{"compound": "the reaction H2* → 2 H* on Ru(0001) precovered with 7.9 H per nm²", "system": "1.02 nm² cell", "method": "r²SCAN+rVV10//rev-vdW-DF2", "remark": "the same calculation in rev-vdW-DF2 missed its lab check on clean surfaces' barriers", "activation energy (Ea) relative to the adsorbed reactant state [eV]": 0.13, "reverse activation energy relative to the separately adsorbed products [eV]": 0.84, "transition-state energy relative to the gas-phase reactant [eV]": -0.55, "coverage-induced shift of the transition-state energy from its clean-surface value, both relative to the gas phase [eV]": 0.12}
{"compound": "H₂O(ads) on CoSi₂(110) with Co/Si termination", "method": "rev-vdW-DF2", "remark": "this method missed its lab check on binding energies", "G_ads (harmonic), 10 Pa, 200 °C [eV]": 0.55, "G_ads (harmonic), 10 Pa, 300 °C [eV]": 0.75, "G_ads (harmonic), 10 Pa, 400 °C [eV]": 0.95}
{"compound": "diamond cubic Si", "space_group": "Fd-3m", "system": "C on Si's site, charge 0, atom: Si with 1 C at 2.02 Å and 3 Si at 2.40 Å, 2.0 Å from the defect", "method": "r²SCAN ΔSCF", "remark": "such values missed their lab check; one k-point can split like atoms by about 0.3 eV; the frozen core may make Si's shifts 10 to 20% too large; r2SCAN's shift here is over 100% off that measured for like bonds", "Si 2p BE shift vs. pristine crystal [eV]": 0.65, "initial-state contribution to the Si 2p core-level shift relative to the perfect crystal [eV]": 0.64, "final-state contribution to the Si 2p core-level shift relative to the perfect crystal [eV]": 0.01}
{"compound": "H interstitial in amorphous In-Ga-Zn-O (In:Ga:Zn = 1:3:2)", "method": "HISS", "remark": "a learned potential made the glass; not checked against measurements; some of its traps are shallow in r2SCAN, and may ionise in a larger cell", "SD of the (+1/-1) CTL over sites [eV]": 0.17, "SD of the (+1/-1) CTL over sites, with any downhill hop taken in both charge states [eV]": 0.17}
{"compound": "W self-diffusion along the Σ3 (111)[1-10] symmetric tilt grain boundary in bcc W", "method": "DFT (r2SCAN)", "remark": "this method missed its lab check", "diffusion barrier of the W vacancy along [1-10] [eV]": 0.61, "diffusion barrier of the W vacancy along [11-2] [eV]": 0.61, "energy barrier for migration of tungsten self-interstitials parallel to [1-10] [eV]": 1.64, "energy barrier for migration of tungsten self-interstitials parallel to [11-2] [eV]": 1.64}
{"compound": "EtCp/Rh(211)", "system": "1.78 nm² cell", "method": "rev-vdW-DF2", "remark": "not checked against measurements; a forced packing, past saturation", "E_f per adsorbate at 3.9 nm⁻² (average, referenced to CH₄(g) and H₂(g)) [eV]": 5.86}
{"compound": "oxygen vacancy in amorphous indium–gallium oxide (In:Ga atomic ratio 1:2)", "system": "180-atom sample no. 7", "method": "DFT (r2SCAN)", "remark": "a learned potential made the glass; not checked against measurements", "average relative energy across all O sites, each only locally relaxed, with the most stable configuration found as zero, charge +2 [eV]": 2.00, "standard deviation of the energy over all oxygen sites, charge +2, each only locally relaxed [eV]": 0.73}
{"compound": "hexagonal La₂O₃(0001) hydroxylated to 10.0 OH/nm²", "system": "reaction O-H* + Hf(NMe2)4 → O-Hf(NMe2)3* + HNMe2 (first ligand exchange), 1.20 nm² cell", "method": "r²SCAN+rVV10", "product-state bond length of the newly formed Hf–O bond [angstrom]": 2.12}
{"compound": "gas-phase dissociation AlMe3(py)⁺ → AlMe2(py) + CH3⁺", "system": "py: pyridine", "method": "ωB97M-V//ωB97X-D3(BJ)", "remark": "not checked against measurements", "0 K dissociation energy [eV]": 5.30}
{"compound": "Br-substituted β-Ga₂O₃ (C2/m, Br on O sites, Br/(Br+O) = 5.56 at.%, 3.2×10²¹ cm⁻³)", "system": "periodic array of neutral dopants, site beside 3 Ga (1 of them tetrahedral), at the undoped r2SCAN lattice, no spin-orbit coupling", "method": "DFT (r2SCAN)", "remark": "not checked against measurements; forms that distort the whole host were lower", "energy shift upon doping of the lowest component of the split valence band maximum [eV]": -0.388, "spectral weight in the lowest-energy level arising from valence band edge splitting [%]": 9, "energy shift upon doping of the second-lowest component of the split valence band maximum [eV]": -0.328, "weight of the second-lowest split VBM level in the spectral function [%]": 14, "shift on doping of the third-lowest level into which the valence band edge splits [eV]": 0.260, "spectral weight of the third-lowest level into which the valence band edge splits [%]": 63}
{"compound": "LaRh2Ge2", "space_group": "I4/mmm", "system": "r2SCAN structure", "method": "DFT-PBEsol", "product of bulk resistivity and electron mean free path for current along a, with constant mean free path [×10⁻¹⁶ Ω m²]": 22.2, "product of bulk resistivity and electron mean free path for current along c, with constant mean free path [×10⁻¹⁶ Ω m²]": 10.5, "ratio λ/⟨σ⟩ of mean free path to direction-averaged conductivity (constant λ) [×10⁻¹⁶ Ω m²]": 16.2}
{"compound": "ZnInGaO4", "space_group": "R3m", "system": "Al on In's site, ordered model, neutral", "method": "DFT-PBEsol", "remark": "its small supercell probably lowers the symmetry", "distance between Al and its 2 nearest O neighbours [angstrom]": 1.99, "force constant k of the Al–O stretch (2 nearest O atoms) [eV/Å²]": 1.5, "Al–O distance (3rd to 5th nearest O atoms) [angstrom]": 2.00, "k_stretch(Al–O) for the 3rd–5th nearest O [eV/Å²]": 1.1, "separation between aluminum and its 6th closest neighboring oxygen atom [angstrom]": 2.01, "k_stretch(Al–O) for the 6th nearest O [eV/Å²]": 0.6}
{"compound": "elementary step SiBrI₃* + * → SiBrI₂* + I* on Mo₃Si(110) with Si termination", "method": "harmonic transition-state theory on rev-vdW-DF2", "remark": "this method missed its lab check on barriers; the barrier may be too low, as DFT didn't follow the whole path; it probably has a faster way to split", "log10(kf/s⁻¹) at 200 °C": 10.7, "log10(kf/s⁻¹) at 300 °C": 11.0, "log10(kf/s⁻¹) at 400 °C": 11.2, "log10 of the reverse rate constant in s⁻¹ at 300 °C, per site at unit coverages": 5.7, "log10 of the reaction probability per incident gas molecule at 300 °C": 0.0}
{"compound": "titanium (Ti)", "space_group": "P6₃/mmc", "system": "solute Cu atoms", "method": "RPBE on r²SCAN geometries", "remark": "the same calculation in r2SCAN missed its lab check", "activation energy for interstitial diffusion at equilibrium, referenced to the most stable site [eV]": 2.10}
{"compound": "reaction HCN* → CN* + H* on Si-terminated ZrSi2(021) (axes c < a < b)", "method": "rev-vdW-DF2", "remark": "the surface itself rearranges", "C–H distance in the transition state, breaking bond [angstrom]": 1.64, "modulus of the imaginary harmonic frequency of the transition structure on a rigid slab [cm^-1]": 1100, "net atomic Bader charges summed over the adsorbate in the transition state [e]": -2.27, "ZPE difference between transition state and initial state [eV]": -0.17}
{"compound": "polar o-HfO₂ co-doped on the cation sublattice with Lu (3.12%) and Ta (3.12%)", "system": "stress-free, one quasi-random Hf30LuTaO64 cell, uniform polarization reversal through the tetragonal structure", "method": "r²SCAN+rVV10", "remark": "not checked against measurements", "polarization switching barrier [meV per formula unit]": 81.6, "E_reversed − E_initial (dopants fixed in place) [meV per formula unit]": -1.1, "spontaneous polarisation along c, taken as half the switched charge [μC/cm2]": 53.9}
{"compound": "N-vacancy defect near the interface between Si₃N₄ and Si(001)", "system": "3.2 Å into the amorphous Si3N4 from interface 1, at a site bonded to 3 Si", "method": "hybrid DFT (HSE06)", "remark": "one site in one model; the defect moves or rebonds away from this site; this method missed its lab check", "Hubbard U of the defect level, U_eff, with q = 0 as the middle charge state [eV]": -0.23}
{"compound": "a-HfO₂ surface, F surface density 6.7 nm⁻²", "system": "reaction Hf(PMe3)* + 4 F* → Hf vacancy + HfF4(PMe3)(g) at a top Hf atom (originally bonded to 5 F and 1 O), 1.19 nm² cell", "method": "HSE06-D3(BJ)//r²SCAN+rVV10", "remark": "not checked against measurements; a state may be metastable; one patch of a glass that a learned potential made; the surface is metastable, as it has a lower form", "etch product desorption energy [eV]": 4.41}
{"compound": "bare (111) face of copper", "system": "reaction Cu(hfac)2 → Cu(hfac)* + hfac* (Cu(hfac)2 = bis(hexafluoroacetylacetonato)copper), 1.48 nm² cell", "method": "RPBE//r²SCAN+rVV10", "remark": "not checked against measurements", "reaction energy before product desorption, relative to the separated reactants, with the surface annealed [eV]": 0.56}
{"compound": "hafnium(III) nitride (HfN)", "space_group": "Fm-3m", "system": "substitutional tantalum impurity at the hafnium site, rich limits set by the pure elements or spontaneous vacancies, ignoring other compounds", "method": "DFT (r2SCAN)", "remark": "not checked against measurements", "heat of solution of bulk tantalum at the Hf-rich limit [eV]": 1.31, "heat of solution of bulk tantalum at the N-rich limit [eV]": 0.42}
{"compound": "gaseous IrCp(C2H4)2", "system": "name: (cyclopentadienyl)bis(ethylene)iridium", "method": "ωB97M-V//ωB97X-D3(BJ)", "remark": "the ion is at best metastable", "carbon 2p content of the orbital containing the added electron in the relaxed negative ion [%]": 48, "iridium 5d content of the orbital containing the added electron in the relaxed negative ion [%]": 40, "share of the attached electron's orbital in the relaxed anion not accounted for by the isolated atoms' occupied shells [%]": 5, "r_rms of the extra electron's orbital in the relaxed anion [angstrom]": 2.2}
{"compound": "wurtzite gallium mononitride", "space_group": "P6₃mc", "system": "interstitial nitrogen neighboring a substitutional phosphorus impurity at the nitrogen site, charge +1, atom: P with 2 N at 1.74 to 1.78 Å and 4 Ga at 2.11 to 2.67 Å, part of the defect", "method": "HSE06 ΔSCF on r²SCAN geometries", "remark": "such values missed their lab check, which had only other elements", "P 2p core-level binding energy shift relative to substitutional P on the Ga site in charge state +2 [eV]": -4.05}
{"compound": "wurtzite ZnO with Mg on 41.7% of the cation sites", "system": "stress-free, one quasi-random Zn28Mg20O48 cell", "method": "DFT (r2SCAN)", "remark": "not checked against measurements", "a-axis lattice constant [angstrom]": 3.250, "c-axis lattice parameter [angstrom]": 5.162}
{"compound": "CeO2", "space_group": "Fm-3m", "system": "cleavage on the (111) plane, fluorite-type structure, cut between atomic planes 1.57 Å apart, with O outermost on both sides", "method": "DFT (r2SCAN)", "remark": "on a k-mesh that may miss the band edges", "calculated energy gap Eg with the separation across the cleavage plane rigidly increased by 0.15 Å [eV]": 2.16, "calculated energy gap Eg with the separation across the cleavage plane rigidly increased by 0.3 Å [eV]": 2.12, "calculated energy gap Eg with the separation across the cleavage plane rigidly increased by 0.41 Å [eV]": 2.08, "calculated energy gap Eg with the separation across the cleavage plane rigidly increased by 0.45 Å [eV]": 2.07, "calculated energy gap Eg with the separation across the cleavage plane rigidly increased by 0.6 Å [eV]": 2.04, "calculated energy gap Eg with the separation across the cleavage plane rigidly increased by 0.8 Å [eV]": 2.02}
{"compound": "the gas-phase reaction SiH3(NsBu2) + H2O → SiH2(NsBu2)(OH) + H2", "method": "PBE0-D3(BJ)", "remark": "not checked against measurements; the barrier from the reactants' complex may be much higher", "single-step enthalpy of the transition state relative to separated reactants at 298 K [kJ mol⁻¹]": 121.8, "entropic term ΔS‡ of the one-step barrier at 298 K and 1 bar, measured from separated reactants [J/(mol K)]": -164}
{"compound": "α-cristobalite SiO₂(101) with 4.9 Q3 silanols per nm² before adsorption, after taking up 1.2 HF per nm²", "system": "reaction HF(g) → HF(surface, split or whole), 1.63 nm² cell", "method": "r²SCAN+rVV10", "remark": "not checked against measurements", "mean differential reaction energy over the range from zero to this coverage [eV]": -1.06, "interval-averaged reaction energy (coverage from 0.6/nm² to the current coverage) [eV]": -1.07}
{"compound": "dissociative ionization of gaseous CoCl(OH) into Co(OH) + Cl⁺ + 2 e⁻ by electron impact", "method": "CCSD(T)//ωB97X-D3(BJ)", "remark": "not checked against measurements", "thermodynamic threshold energy at 0 K [eV]": 17.48}
{"compound": "gaseous GeH2Ph", "system": "name: dihydrido(phenyl)germanium", "method": "CCSD(T)//ωB97X-D3(BJ)", "remark": "not checked against measurements", "IE_v [eV]": 7.55, "adiabatic ionisation energy [eV]": 6.83, "vertical electron affinity (VEA) [eV]": 1.18, "EA (adiabatic) [eV]": 1.76, "negative-ion vertical detachment energy [eV]": 2.27}
{"compound": "the gas-phase reaction O3 → O2 + O", "method": "PBE0-D3(BJ)", "remark": "not checked against measurements", "reaction enthalpy ΔrH at T = 298 K [kJ mol⁻¹]": 71.8, "ΔrS(298 K, 1 bar) [J/(mol K)]": 128}
{"compound": "product complex of the gas-phase oxygen transfer RhCl(PF3) + N2O → RhOCl(PF3) + N2", "system": "triplet", "method": "PBE0-D3(BJ)//ωB97X-D3(BJ)", "remark": "not checked against measurements", "H_rel (298 K, separated reactants as zero) [kJ mol⁻¹]": -165.4}
{"compound": "single F atom inserted into amorphous Ti₃₅Si₂₂N₄₃", "system": "mean over cells, most stable site half filled in equilibrium with ideal F2 gas", "method": "PBEsol on rescaled r²SCAN geometries", "remark": "not checked against measurements; the glass itself settled at a site, which makes this unsure; a learned potential made the glass", "lg(p_gas/bar) at 25 °C": -130.3, "lg(p_gas/bar) at 100 °C": -102.4, "lg(p_gas/bar) at 400 °C": -53.2}
{"compound": "N on O's site in amorphous In-Ga-Zn oxide (In:Ga:Zn = 1:1:2)", "system": "at an O site originally bonded to Ga at 1.86 Å, Ga at 1.88 Å, Zn at 1.99 Å", "method": "HSE06 (relaxed in HSE06)", "remark": "a learned potential made the glass; not checked against measurements, and a related check on crystals missed; one site in one model; includes a lasting rearrangement of the glass", "(+/0) donor level below the conduction band [eV]": 1.62, "(+/-) transition level above the valence band [eV]": 1.24, "(+/0) donor level above the valence band [eV]": 0.84}